Simulation summary

At the r2SCAN level, Ho₅Tl₃ in P6₃/mcm, #193 shows a cell volume per atom of 28.4 Å³/atom.
At the r2SCAN level, the (001) inverse spinel NiFe₂O₄ surface in P4₁22, #91 (remark: on (001), C next to Fe, H to O) shows a CH₄ dissociated-state energy with the fragments next to each other (r2SCAN meta-GGA) of -0.02 eV.